DFT results

1. Hf3SnO8 (space group Cmmm): PBEsol formation energy -2.99 eV per atom
2. Cu2ZnGeSTe3 (space group Amm2), at 6 GPa: AM05 calculated E_gap 0.00 eV
3. MoAs2 (space group Cmc21), -1% biaxial strain in the (001) plane: HSE06 density of states within about 0.2 eV of the Fermi energy 0.088 states/eV per atom
4. V3Co (space group Pm-3n), -3% uniaxial strain along [001]: HSE06 calculated E_gap 0.00 eV